{"compound": "UFe5Si3", "space_group": "P4/mmm", "method": "DFT-PBEsol", "remark": "doubtful", "cell parameter a [Å]": 3.869, "unit-cell edge length c [Å]": 7.464}